crystal	case	theory	remark	e33 [C/m2]	e31 [C/m2]	e32 [C/m2]	e15 [C/m2]	e24 [C/m2]
polar Pca2₁ HfO2 containing Fe on 12.5% of cation sites together with compensating O-site vacancies on 3.12% of O sites	stress-free, one Hf28Fe4O62 SQS, monodomain, 1 = long axis, 3 = polarization direction with fluorite as the nonpolar reference	r²SCAN+rVV10	not checked against measurements	-1.14	-1.40	-1.25	-0.14	0.48